{"compound": "BaNbP2O8", "space_group": "C2/m", "system": "+0.75% uniaxial strain along [100]", "method": "r2SCAN+rVV10", "remark": "doubtful: a missing or small moment may come from starting with too little spin, or none", "density of states N(E) averaged over approximately EF ± 0.4 eV [states/eV per atom]": 0.436}
{"compound": "Ni3Ga2In", "space_group": "P4/mmm", "method": "mBEEF", "density of states N(E) averaged over approximately EF ± 0.4 eV [states/eV per atom]": 0.405}
{"compound": "Ca2La2Ir", "space_group": "P4/mmm", "method": "DFT-r2SCAN", "density of states N(E) averaged over approximately EF ± 0.4 eV [states/eV per atom]": 0.890, "max. Γ phonon freq. (computed cell) [cm^-1]": 218.2}
{"compound": "Zr4VCr3Ge4", "space_group": "C2/m", "method": "DFT-PBEsol", "remark": "doubtful", "density of states N(E) averaged over approximately EF ± 0.4 eV [states/eV per atom]": 0.675, "spin polarization P close to the Fermi level [%]": 4.75, "VRH shear modulus G [GPa]": 82.78, "Young's modulus (Voigt–Reuss–Hill average) [GPa]": 208.6, "max. Γ phonon freq. (computed cell) [cm^-1]": 316.1, "Voigt-Reuss-Hill Poisson ratio ν_VRH": 0.260}
{"compound": "blue gold (AuIn2)", "method": "DFT-r2SCAN", "density of states N(E) averaged over approximately EF ± 0.4 eV [states/eV per atom]": 0.321}
{"compound": "Hf2ZrS2Te2Se2", "space_group": "C2/m", "method": "rVV10", "density of states N(E) averaged over approximately EF ± 0.4 eV [states/eV per atom]": 0.203, "mixing energy relative to Hf2ZrS2Se4 and Hf2ZrS2Te4 in the C2/m structure [meV atom⁻¹]": 0.761}
{"compound": "IrRh2Si2", "space_group": "C2/m", "method": "DFT-PBEsol", "density of states N(E) averaged over approximately EF ± 0.4 eV [states/eV per atom]": 0.246, "max. Γ phonon freq. (computed cell) [cm^-1]": 447.6, "mixing energy relative to Ir3Si2 and Rh3Si2 in the P-3m1 structure [meV atom⁻¹]": 8.509}
{"compound": "Ca3In6BiSb2", "space_group": "C2/m", "method": "TM", "density of states N(E) averaged over approximately EF ± 0.4 eV [states/eV per atom]": 0.420}
{"compound": "Zr2Co", "space_group": "I4/mcm", "method": "LAK", "density of states N(E) averaged over approximately EF ± 0.4 eV [states/eV per atom]": 0.985}
{"compound": "Pb4Hg2Se2TeS3", "space_group": "C2", "system": "on the lattice of Cd4Hg2Se2TeS3", "method": "WC", "density of states N(E) averaged over approximately EF ± 0.4 eV [states/eV per atom]": 0.252}
{"compound": "Au8OF6", "space_group": "R-3", "method": "DFT-PBEsol", "density of states N(E) averaged over approximately EF ± 0.4 eV [states/eV per atom]": 0.464, "VRH shear modulus G [GPa]": 8.01, "Young's modulus (Voigt–Reuss–Hill average) [GPa]": 23.39, "stiffness matrix element C11 [GPa]": 114.2, "stiffness matrix element C12 [GPa]": 92.81, "stiffness matrix element C13 [GPa]": 92.51}
{"compound": "Ti6Cd2Cu", "space_group": "Fmmm", "method": "DFT-PBEsol", "density of states N(E) averaged over approximately EF ± 0.4 eV [states/eV per atom]": 0.869, "VRH shear modulus G [GPa]": 41.17, "Young's modulus (Voigt–Reuss–Hill average) [GPa]": 109.7, "max. Γ phonon freq. (computed cell) [cm^-1]": 280.8, "Voigt-Reuss-Hill Poisson ratio ν_VRH": 0.332, "longitudinal acoustic velocity (polycrystalline average) [km/s]": 5.066}
{"compound": "NbWMoFe", "space_group": "Imm2", "method": "DFT-HSE06", "density of states N(E) averaged over approximately EF ± 0.4 eV [states/eV per atom]": 0.541, "spin polarization P close to the Fermi level [%]": 18.41, "maximum local spin moment [μB]": 3.067}
{"compound": "Mo2Sn2PtS10", "space_group": "P-3m1", "method": "DFT-HSE06", "density of states N(E) averaged over approximately EF ± 0.4 eV [states/eV per atom]": 0.133, "spin polarization P close to the Fermi level [%]": -45.69, "maximum local spin moment [μB]": 0.142}
{"compound": "PbGe2", "space_group": "C2/m", "method": "DFT-r2SCAN", "density of states N(E) averaged over approximately EF ± 0.4 eV [states/eV per atom]": 0.254, "max. Γ phonon freq. (computed cell) [cm^-1]": 271.1}
{"compound": "Co3RhSi8", "space_group": "Pm-3m", "method": "HSEsol", "density of states N(E) averaged over approximately EF ± 0.4 eV [states/eV per atom]": 0.241}